r2SCAN run on orthorhombic Ti2NbCo3 [Imma, No. 74] finished: spin wave stiffness D = 646 meV Å², exchange stiffness coefficient = 12 pJ/m
r2SCAN run on LaPd2Au [R-3m], 197Au Mössbauer spectrum finished: Au quadrupole splitting = 3.05 mm/s, principal EFG component Vzz at the Au site = 28.7 ×10²¹ V/m², asymmetry parameter of the electric field gradient at Au = 0.00
HSE06 run on zinc-blende GaSb [F-43m], Be on Ga's site next to a vacancy of Ga (remark: Be_Ga–v_Ga can rearrange into a lower defect) finished: binding energy for (Be_Ga–V_Ga)′ formed from Be_Ga′ + V_Ga′ + h⁺ (energy released on pairing) = -0.08 eV
r2SCAN with HSE06 band edges run on rhombohedral Ba7Zr(BO3)6 [R-3, No. 148], point defect Ho_Ba, 3a site, fractional coordinates 0, 0, 0, growth limit where the defect forms most readily (remark: further charges may be stable) finished: formation energy in the 0 charge state with the Fermi level at the valence band maximum = 1.02 eV
r2SCAN run on cubic PbOsO3 [Fd-3m, No. 227] finished: principal EFG component Vzz at the Os site = -10.7 ×10²¹ V/m², asymmetry parameter of the electric field gradient at Os = 0.62, magnitude of e²qQ/h at the Os site = 222 MHz, frequency of the uppermost Os NQR line = 118 MHz
r2SCAN+SOC run on monoclinic VPd2Pt [P2_1/m, No. 11] finished: MAE density = 0.92 MJ/m³, E_MAE = 0.34 meV per magnetic atom
r2SCAN+SOC run on tetragonal NbMn2Ga5 [I4/mmm, No. 139] finished: MAE density = 0.0096 MJ/m³, E_MAE = 0.0035 meV per magnetic atom
r2SCAN+rVV10 with HSE06 band edges run on C2/c Pd5B2 (100)/Fm-3m PbF2 (111) interface (remark: this method failed a lab check: a barrier's change between two metals on one substrate) finished: n-type Schottky barrier = 1.88 eV
GW (G0W0@r2SCAN) run on TlAgSe [Pnma] finished: calculated minimum direct band gap = 1.31 eV, quasiparticle weight at the valence band maximum = 0.75, quasi-particle pole strength at the conduction band bottom = 0.79, calculated band gap with SOC = 1.11 eV, calculated lowest direct energy gap with spin–orbit effects = 1.19 eV
r2SCAN+SOC run on CoNi5Pt6 [Cmmm] finished: orbital contribution to the Co magnetic moment with spins oriented along the a axis = 0.067 μB
B3LYP run on monoclinic BiMnO3 [C2/c, No. 15] finished: enthalpy of formation = -1.57 eV per atom
r2SCAN+U run on trigonal Eu3Rh2H12 [P-3m1, No. 164] finished: TC = 18 K, mean-field ordering temperature = 24 K, Weiss constant θ = 23 K, total magnon bandwidth W_mag = 3.2 meV, spin wave stiffness D = 5.4 meV Å², exchange stiffness coefficient = 0.24 pJ/m
r2SCAN+U run on orthorhombic CoFeTa4O12 [Cmmm, No. 65] finished: one-dimensional rms displacement of Co atoms at 298 K = 0.072 Å, one-dimensional rms displacement of Fe atoms at 298 K = 0.073 Å, one-dimensional rms displacement of Ta atoms at 298 K = 0.072 Å, one-dimensional rms displacement of O atoms at 298 K = 0.076 Å
r2SCAN run on monoclinic Rb5AuO [C2/c, No. 15] finished: principal EFG component Vzz at the Au site = -4.44 ×10²¹ V/m², asymmetry parameter of the electric field gradient at Au = 0.09, magnitude of e²qQ/h at the Au site = 58.8 MHz, frequency of the uppermost Au NQR line = 29.4 MHz
r2SCAN with HSE06 band edges run on orthorhombic BaTi2O5 [Pnma, No. 62], point defect Ba_i (remark: further charges may be stable) finished: (+2/+1) charge transition level above the VBM = 3.87 eV, (+2/+1) charge transition level below the CBM = 0.67 eV
r2SCAN run on tetragonal Co2PtSi2 [P4/mbm, No. 127] finished: principal EFG component Vzz at the Pt site = -13.0 ×10²¹ V/m², asymmetry parameter of the electric field gradient at Pt = 0.00
r2SCAN with HSE06 band edges run on monoclinic Ca2Ta2O7 [C2/m, No. 12], point defect Ca_i, defect formation energy minimized over growth conditions (remark: further charges may be stable) finished: formation energy with the Fermi level at midgap = -0.36 eV
HSE06+SOC run on trigonal Bi2Ge2Se5 [P-3m1, No. 164] finished: Seebeck tensor component Saa at 600 K without doping = 3 μV K⁻¹, Seebeck tensor component Saa at 900 K without doping = 8 μV K⁻¹
r2SCAN run on tetragonal Sr2SmCu2NbO8 [I4/mcm, No. 140] finished: total magnon bandwidth W_mag = 439 meV, fastest spin-wave speed = 150 km s⁻¹
HSE06+SOC run on monoclinic Li3BO3 [P2_1/c, No. 14], electrons in the conduction band finished: S (300 K, doping 1e+21 cm⁻³) = -23 μV K⁻¹
r2SCAN run on tetragonal ErMn4Al8 [I4/mmm, No. 139] (remark: With all its spins parallel, the crystal lies 26 meV per spin above this order in r2SCAN, which is far less than in the model. So its spins don't follow the model, and none of these values can be relied on) finished: Neel point ignoring 4f magnetism = 737 K, min. magnon speed = 54 km s⁻¹
r2SCAN run on monoclinic NaCr5Se8 [C2/m, No. 12] finished: spin wave stiffness D = 65 meV Å², exchange stiffness coefficient = 1.3 pJ/m
r2SCAN run on orthorhombic Mg2IrB6 [Pbam, No. 55] finished: principal EFG component Vzz at the Ir site = 4.58 ×10²¹ V/m², asymmetry parameter of the electric field gradient at Ir = 0.51, magnitude of e²qQ/h at the Ir site = 90.4 MHz, frequency of the uppermost Ir NQR line = 47.1 MHz
HSE06 run on baddeleyite (ZrO2), Si_Zr–Cl_O complex (remark: some electrons of Si_Zr(-2) may be the host's own) finished: binding energy for Fermi level at the conduction band minimum (energy released on pairing) = 0.79 eV
r2SCAN run on orthorhombic Ti2MoAu2 [Cmmm, No. 65] finished: principal EFG component Vzz at the Au site = -28.4 ×10²¹ V/m², asymmetry parameter of the electric field gradient at Au = 0.91, magnitude of e²qQ/h at the Au site = 375 MHz, frequency of the uppermost Au NQR line = 212 MHz
r2SCAN with HSE06 band edges run on Rh2O3(II), point defect Cl_O, position 8d, fractional coordinates 0.15, 0.11, 0.39, growth limit with the lowest E_form for this defect (remark: further charges may be stable) finished: formation energy in the +1 charge state with the Fermi level at the valence band maximum = 1.04 eV
r2SCAN run on tetragonal SrLa2YIr [P4/mmm, No. 123] finished: principal EFG component Vzz at the La site = -9.00 ×10²¹ V/m², asymmetry parameter of the electric field gradient at La = 0.46
HSE06+SOC run on orthorhombic BaCaSn [Pnma, No. 62], electrons in the conduction band finished: maximum PF/τ at 300 K = 7.5 ×10¹⁰ W/(m K² s), maximum PF/τ at 600 K = 16 ×10¹⁰ W/(m K² s)
r2SCAN run on La3AuAl3Sn2 [P-62m] finished: principal EFG component Vzz at the Au site = -5.60 ×10²¹ V/m², asymmetry parameter of the electric field gradient at Au = 0.00
r2SCAN+SOC run on rhombohedral K3MnIn3Br8 [R-3m, No. 166] finished: orbital magnetic moment of manganese with spins along c = 0.012 μB, orbital contribution to the Mn magnetic moment with spins oriented along the a axis = 0.013 μB
r2SCAN+SOC run on triclinic Sr2Sn(Se4)(OH)6·6H2O [P-1, No. 2] (remark: The undoped crystal's own electrons and holes change the coefficient by 10 μV/K or more up to 10¹⁸ per cm³ at 600 K and up to 10¹⁹ at 900 K, and the second set's often at heavier doping and lower temperature too. Those values, of which some even have their sign reversed, hang on the gap, and on giving electrons and holes the same relaxation time. r2SCAN usually makes a gap too narrow. HSE06 gives these bands a gap of 1.45 eV) finished: undoped Seebeck coefficient along the second-best conducting direction at 600 K = -18 μV K⁻¹
r2SCAN+U+rVV10 run on triclinic Co(CO3)(O2) [P1, No. 1] finished: intralayer electron effective mass = 9.7 m_0, electron DOS effective mass = 9.8 m_0, conduction band effective density of states Nc at 300 K = 7.7e+20 cm^-3, splitting between the lowest CB and the next like-spin CB = 0.03 eV, energy separation to the opposite-spin conduction band minimum = 1.67 eV, mh* = 3.7 m_0